TaSbO5 (Cmmm), at 20 GPa / PBEsol / theoretical band gap: 1.04 eV
PtNiSi2 (Pmc21), +1.5% biaxial strain in the (100) plane / SevenNet-l3i5 (machine-learned potential) / cell volume per atom: 13.8 Å^3/atom
ZrSiO$_4$ (F$\bar{4}$3m) / PBEsol / crystallographic density D$_x$: 2.180 g/cm³ / average nearest-neighbor distance: 1.677 Å / a: 8.235 Å / average of the 4 shortest interatomic distances from the Zr site: 1.941 Å [measured: ZrSiO4 (zircon, I41/amd): density = 4.7 g/cm³ (mineral)]
ordered Sn$_{0.5}$Ge$_{0.5}$Te (Cm), +3.6% shear strain between [001] and [010] / HSE06 / theoretical band gap: 0.22 eV
ZrSnS$_3$Se (P3m1), +1.5% uniaxial strain along [1-100] / LDA (remark: doubtful: the gap is so narrow that the bands may be inverted) / directional harmonic mean hole mass ⟨1/m$_h$*⟩⁻¹: 0.289 m_0
hexagonal GeSb$_4$Te$_7$, +2% biaxial strain in the (0001) plane, other dimensions held / HSE06@PBE (remark: doubtful: the step to a band edge, which was taken from another method's bands, may not hold here) / theoretical direct band gap: 0.265 eV
ZrVN$_2$ (P$\bar{3}$m1) / PBEsol / compression modulus: 267 GPa
CoTi (Pm$\bar{3}$m) / rSCAN / DOS within ~0.2 eV of E$_F$: 0.614 states/eV per atom / mean Fermi speed: 4.328 10⁵ m/s
HAlO2 (Pmn21) / PBE / electron band mass: 0.38 m_0
CaSrHf$_2$O$_6$ (P4/mmm) / MACE-MPA-0 (machine-learned potential) / cell volume per atom: 14.0 Å^3/atom
Ga$_4$Te$_2$SeS (Pm) / MACE-MPA-0 (machine-learned potential) / lowest zone-center optical phonon frequency (negative if imaginary): 51.55 cm^-1
ordered W$_{0.8}$Mo$_{0.2}$C (Cm), -3% uniaxial strain along [010], other dimensions held / LDA / DOS within ~0.2 eV of E$_F$: 0.159 states/eV per atom